Calculated properties

[r2SCAN+rVV10] ZnGa2Te3Se (P1): DOS effective mass md* of the conduction band = 0.23 m0, effective DOS Nc (T = 300 K) = 2.7e+18 cm⁻³, energy of the next conduction band above the lowest one = 0.56 eV, effective hole mass = 0.48 m0, DOS effective mass m*_DOS (holes) = 1.0 m0, effective density of states in the valence band at room temperature = 2.6e+19 cm⁻³
[r2SCAN+rVV10] triclinic C11H16N4O2S (P-1, no. 2): DOS effective mass md* of the conduction band = 10 m0, effective DOS Nc (T = 300 K) = 8.4e+20 cm⁻³, energy of the next conduction band above the lowest one = 0.27 eV, effective hole mass = 7.9 m0, DOS effective mass m*_DOS (holes) = 6.0 m0, effective density of states in the valence band at room temperature = 3.7e+20 cm⁻³
[DFT (r2SCAN)] rhombohedral CaY2ZrO6 (R3, no. 146): DOS effective mass md* of the conduction band = 2.2 m0, effective DOS Nc (T = 300 K) = 8.2e+19 cm⁻³, energy of the next conduction band above the lowest one = 0.03 eV, effective hole mass = 6.8 m0, DOS effective mass m*_DOS (holes) = 16 m0, effective density of states in the valence band at room temperature = 1.6e+21 cm⁻³
[DFT (r2SCAN)] triclinic InAsO4·H2O (P-1, no. 2): DOS effective mass md* of the conduction band = 0.38 m0, effective DOS Nc (T = 300 K) = 5.9e+18 cm⁻³, energy of the next conduction band above the lowest one = 2.58 eV, effective hole mass = 4.4 m0, DOS effective mass m*_DOS (holes) = 5.1 m0, effective density of states in the valence band at room temperature = 2.9e+20 cm⁻³
[DFT (r2SCAN)] triclinic BaCa3Si10O6N12 (P1, no. 1): DOS effective mass md* of the conduction band = 1.1 m0, effective DOS Nc (T = 300 K) = 2.8e+19 cm⁻³, energy of the next conduction band above the lowest one = 1.12 eV, effective hole mass = 2.2 m0, DOS effective mass m*_DOS (holes) = 3.3 m0, effective density of states in the valence band at room temperature = 1.5e+20 cm⁻³
[r2SCAN+rVV10] tetragonal CH3NdO7S (P43, no. 78): DOS effective mass md* of the conduction band = 7.3 m0, effective DOS Nc (T = 300 K) = 4.9e+20 cm⁻³, energy of the next conduction band above the lowest one = 0.02 eV, effective hole mass = 4.1 m0, DOS effective mass m*_DOS (holes) = 3.6 m0, effective density of states in the valence band at room temperature = 1.7e+20 cm⁻³
[DFT (r2SCAN)] orthorhombic MgTi2O2(PO4)2 (Fdd2, no. 43): DOS effective mass md* of the conduction band = 18 m0, effective DOS Nc (T = 300 K) = 2e+21 cm⁻³, energy of the next conduction band above the lowest one = 0.00 eV, effective hole mass = 3.6 m0, DOS effective mass m*_DOS (holes) = 8.5 m0, effective density of states in the valence band at room temperature = 6.3e+20 cm⁻³
[r2SCAN+rVV10] triclinic C14H14FNO2 (P-1, no. 2): DOS effective mass md* of the conduction band = 6.8 m0, effective DOS Nc (T = 300 K) = 4.5e+20 cm⁻³, energy of the next conduction band above the lowest one = 0.01 eV, effective hole mass = 7.5 m0, DOS effective mass m*_DOS (holes) = 6.0 m0, effective density of states in the valence band at room temperature = 3.7e+20 cm⁻³
[DFT (r2SCAN)] hexagonal Sc(BF4)3 (P63/m, no. 176): DOS effective mass md* of the conduction band = 17 m0, effective DOS Nc (T = 300 K) = 1.7e+21 cm⁻³, energy of the next conduction band above the lowest one = 0.00 eV, DOS effective mass m*_DOS (holes) = 49 m0, effective density of states in the valence band at room temperature = 8.6e+21 cm⁻³, energy offset between the first and second valence bands = 0.00 eV
[r2SCAN+U] MnFe2Sb2(PO4)6 (R-3): DOS effective mass md* of the conduction band = 15 m0, effective DOS Nc (T = 300 K) = 1.4e+21 cm⁻³, separation between the lowest conduction band and the next one of the same spin = 0.00 eV, spin splitting between the conduction band edges = 1.30 eV, effective hole mass = 6.5 m0, DOS effective mass m*_DOS (holes) = 6.7 m0
[r2SCAN+rVV10] Ga2Te2Se (Cc): DOS effective mass md* of the conduction band = 0.26 m0, effective DOS Nc (T = 300 K) = 3.3e+18 cm⁻³, energy of the next conduction band above the lowest one = 0.01 eV, effective hole mass = 0.78 m0, DOS effective mass m*_DOS (holes) = 1.6 m0, effective density of states in the valence band at room temperature = 5e+19 cm⁻³
[DFT (r2SCAN)] triclinic NaLiAs2S4 (P1, no. 1): DOS effective mass md* of the conduction band = 1.4 m0, effective DOS Nc (T = 300 K) = 4.2e+19 cm⁻³, energy of the next conduction band above the lowest one = 1.71 eV, effective hole mass = 1.2 m0, DOS effective mass m*_DOS (holes) = 2.4 m0, effective density of states in the valence band at room temperature = 9.6e+19 cm⁻³
[r2SCAN+rVV10] monoclinic C14H10O4 (P2/c, no. 13): DOS effective mass md* of the conduction band = 1.4 m0, effective DOS Nc (T = 300 K) = 4.3e+19 cm⁻³, energy of the next conduction band above the lowest one = 0.00 eV, effective hole mass = 2.4 m0, DOS effective mass m*_DOS (holes) = 6.4 m0, effective density of states in the valence band at room temperature = 4.1e+20 cm⁻³
[r2SCAN+U] rhombohedral Ce2TeF4 (R-3m, no. 166): DOS effective mass md* of the conduction band = 44 m0, effective DOS Nc (T = 300 K) = 7.4e+21 cm⁻³, separation between the lowest conduction band and the next one of the same spin = 0.00 eV, effective hole mass = 0.91 m0, DOS effective mass m*_DOS (holes) = 2.3 m0, effective density of states in the valence band at room temperature = 8.6e+19 cm⁻³
[r2SCAN+rVV10] monoclinic AgInAl4Te8 (C2, no. 5): DOS effective mass md* of the conduction band = 0.34 m0, effective DOS Nc (T = 300 K) = 5e+18 cm⁻³, energy of the next conduction band above the lowest one = 1.04 eV, effective hole mass = 0.91 m0, DOS effective mass m*_DOS (holes) = 1.3 m0, effective density of states in the valence band at room temperature = 3.6e+19 cm⁻³
[DFT (r2SCAN)] La3BeAlS7 (P63): DOS effective mass md* of the conduction band = 2.0 m0, effective DOS Nc (T = 300 K) = 7.1e+19 cm⁻³, energy of the next conduction band above the lowest one = 0.10 eV, effective hole mass = 1.1 m0, DOS effective mass m*_DOS (holes) = 1.2 m0, effective density of states in the valence band at room temperature = 3.1e+19 cm⁻³
[r2SCAN+rVV10] rhombohedral LaH2Br (R-3m, no. 166): DOS effective mass md* of the conduction band = 6.1 m0, effective DOS Nc (T = 300 K) = 3.7e+20 cm⁻³, energy of the next conduction band above the lowest one = 0.78 eV, effective hole mass = 0.59 m0, DOS effective mass m*_DOS (holes) = 1.3 m0, effective density of states in the valence band at room temperature = 3.8e+19 cm⁻³
[DFT (r2SCAN)] rhombohedral CeZnN2 (R-3m, no. 166): DOS effective mass md* of the conduction band = 15 m0, effective DOS Nc (T = 300 K) = 1.5e+21 cm⁻³, energy of the next conduction band above the lowest one = 0.19 eV, effective hole mass = 1.3 m0, DOS effective mass m*_DOS (holes) = 3.2 m0, effective density of states in the valence band at room temperature = 1.4e+20 cm⁻³
[r2SCAN+rVV10] triclinic C34H30N4S2 (P-1, no. 2): DOS effective mass md* of the conduction band = 3.1 m0, effective DOS Nc (T = 300 K) = 1.3e+20 cm⁻³, energy of the next conduction band above the lowest one = 0.97 eV, effective hole mass = 5.5 m0, DOS effective mass m*_DOS (holes) = 6.1 m0, effective density of states in the valence band at room temperature = 3.8e+20 cm⁻³
[DFT (r2SCAN)] tetragonal CaMgB12 (P4/mmm, no. 123): DOS effective mass md* of the conduction band = 0.53 m0, effective DOS Nc (T = 300 K) = 9.8e+18 cm⁻³, energy of the next conduction band above the lowest one = 1.47 eV, effective hole mass = 0.31 m0, DOS effective mass m*_DOS (holes) = 1.0 m0, effective density of states in the valence band at room temperature = 2.7e+19 cm⁻³
[DFT (r2SCAN)] BaNiH6 (R-3m): DOS effective mass md* of the conduction band = 1.3 m0, effective DOS Nc (T = 300 K) = 3.9e+19 cm⁻³, energy of the next conduction band above the lowest one = 3.13 eV, effective hole mass = 1.2 m0, DOS effective mass m*_DOS (holes) = 1.4 m0, effective density of states in the valence band at room temperature = 4.3e+19 cm⁻³
[DFT (r2SCAN)] rhombohedral AgTi2(AsO4)3 (R-3c, no. 167): DOS effective mass md* of the conduction band = 8.2 m0, effective DOS Nc (T = 300 K) = 5.9e+20 cm⁻³, energy of the next conduction band above the lowest one = 0.06 eV, effective hole mass = 5.8 m0, DOS effective mass m*_DOS (holes) = 9.3 m0, effective density of states in the valence band at room temperature = 7.1e+20 cm⁻³
[r2SCAN+rVV10] rhombohedral Y3BiS6 (R-3, no. 148): DOS effective mass md* of the conduction band = 0.98 m0, effective DOS Nc (T = 300 K) = 2.4e+19 cm⁻³, energy of the next conduction band above the lowest one = 0.02 eV, effective hole mass = 1.0 m0, DOS effective mass m*_DOS (holes) = 2.0 m0, effective density of states in the valence band at room temperature = 7e+19 cm⁻³
[r2SCAN+rVV10] trigonal CsTlCeCl6 (P-31c, no. 163): DOS effective mass md* of the conduction band = 38 m0, effective DOS Nc (T = 300 K) = 5.8e+21 cm⁻³, energy of the next conduction band above the lowest one = 0.00 eV, effective hole mass = 27 m0, DOS effective mass m*_DOS (holes) = 22 m0, effective density of states in the valence band at room temperature = 2.7e+21 cm⁻³
[r2SCAN+rVV10] monoclinic C12H6Br4O4S (C2/c, no. 15): DOS effective mass md* of the conduction band = 9.0 m0, effective DOS Nc (T = 300 K) = 6.8e+20 cm⁻³, energy of the next conduction band above the lowest one = 0.00 eV, effective hole mass = 3.6 m0, DOS effective mass m*_DOS (holes) = 6.2 m0, effective density of states in the valence band at room temperature = 3.9e+20 cm⁻³
[r2SCAN+U] Na2CoTiF8 (Cmmm): DOS effective mass md* of the conduction band = 35 m0, effective DOS Nc (T = 300 K) = 5.2e+21 cm⁻³, separation between the lowest conduction band and the next one of the same spin = 0.04 eV, DOS effective mass m*_DOS (holes) = 33 m0, effective density of states in the valence band at room temperature = 4.7e+21 cm⁻³, E(VB) − E(VB−1) in the spin channel of the valence-band maximum = 0.71 eV
[DFT (r2SCAN)] monoclinic scandium tantalate (C2/c, no. 15): DOS effective mass md* of the conduction band = 2.4 m0, effective DOS Nc (T = 300 K) = 9.5e+19 cm⁻³, energy of the next conduction band above the lowest one = 0.00 eV, effective hole mass = 2.7 m0, DOS effective mass m*_DOS (holes) = 5.4 m0, effective density of states in the valence band at room temperature = 3.2e+20 cm⁻³
[DFT (r2SCAN)] monoclinic NdTm3S6 (P21/m, no. 11): DOS effective mass md* of the conduction band = 0.78 m0, effective DOS Nc (T = 300 K) = 1.7e+19 cm⁻³, energy of the next conduction band above the lowest one = 0.63 eV, effective hole mass = 0.73 m0, DOS effective mass m*_DOS (holes) = 0.98 m0, effective density of states in the valence band at room temperature = 2.4e+19 cm⁻³
[DFT (r2SCAN)] monoclinic CuSi2P3 (Cc, no. 9): DOS effective mass md* of the conduction band = 0.82 m0, effective DOS Nc (T = 300 K) = 1.9e+19 cm⁻³, energy of the next conduction band above the lowest one = 0.66 eV, effective hole mass = 0.55 m0, DOS effective mass m*_DOS (holes) = 1.4 m0, effective density of states in the valence band at room temperature = 4e+19 cm⁻³
[r2SCAN+rVV10] KICl2 (P21/c): DOS effective mass md* of the conduction band = 5.1 m0, effective DOS Nc (T = 300 K) = 2.9e+20 cm⁻³, energy of the next conduction band above the lowest one = 0.00 eV, effective hole mass = 16 m0, DOS effective mass m*_DOS (holes) = 13 m0, effective density of states in the valence band at room temperature = 1.2e+21 cm⁻³
[r2SCAN+rVV10] monoclinic C8H2ClIN2S2Se2 (Pc, no. 7): DOS effective mass md* of the conduction band = 7.1 m0, effective DOS Nc (T = 300 K) = 4.7e+20 cm⁻³, energy of the next conduction band above the lowest one = 0.00 eV, effective hole mass = 4.6 m0, DOS effective mass m*_DOS (holes) = 4.6 m0, effective density of states in the valence band at room temperature = 2.5e+20 cm⁻³
[r2SCAN+U] triclinic Ac2FePuO8 (P-1, no. 2): DOS effective mass md* of the conduction band = 1.8 m0, effective DOS Nc (T = 300 K) = 6.1e+19 cm⁻³, separation between the lowest conduction band and the next one of the same spin = 0.26 eV, spin splitting between the conduction band edges = 0.25 eV, effective hole mass = 6.6 m0, DOS effective mass m*_DOS (holes) = 5.2 m0